Computed values

Q: What does r²SCAN on HSE06 geometries give for B on C's site next to interstitial H in 4H-SiC (space group P63mc) (4H polytype, charge -1, spin 1/2, on the quasi-cubic site of C, about Cs symmetry, nucleus: Si with 3 C at 1.89 to 1.91 Å and 1 B at 1.93 Å, 2.9 Å from the atom with the most spin, mean of 2 alike) (remark: this charge is never the stable one)?
A: The net spin on the atom (in its Voronoi cell) is 0.048 electrons.

Task: estimate the HSE06 result for Sc in an interstitial position in diamond cubic Si (space group Fd3̄m) (charge 0, spin 3/2, about Td symmetry, nucleus: Si with 4 Si at 2.34 to 2.35 Å, 4.54 Å from the atom with the most spin, mean of 12 alike) (remark: the ground state is unsure; sensitive to the k-mesh).
Answer: net spin on the atom (in its Voronoi cell) 0.017 electrons, net s spin on the atom (in its PAW sphere) 0.002 electrons, net p spin on the atom (in its PAW sphere) -0.002 electrons and net d spin on the atom (in its PAW sphere) 0.002 electrons

Task: estimate the r²SCAN on HSE06 geometries result for H in an interstitial position neighboring H in an interstitial position in monoclinic HfO₂ (space group P2₁/c) (charge +1, spin 1/2, about C1 symmetry, nucleus: Hf with 7 O at 2.05 to 2.24 Å, 3.33 Å from the atom with the most spin) (remark: this charge is never the stable one).
Answer: net spin on the atom (in its Voronoi cell) 0.035 electrons

Q: What does DD-PBE0 on HSE06 geometries give for Ge at the Si position neighboring Ge at the Si position in alpha-quartz SiO₂ (space group P3₂21) (charge -1, spin 1/2, about C1 symmetry, nucleus: Si with 4 O at 1.58 to 1.63 Å, 3.2 Å from the atom with the most spin) (remark: this charge is never the stable one)?
A: The net spin on the atom (in its Voronoi cell) is 0.004 electrons.

Q: What does HSE06 give for C at the Si position neighboring C at the Si position in β-Si₃N₄ (charge +1, spin 1/2, about Cs symmetry, nucleus: Si with 4 N at 1.72 to 1.76 Å, 3.11 Å from the atom with the most spin, mean of 2 alike)?
A: The net spin on the atom (in its Voronoi cell) is -0.001 electrons.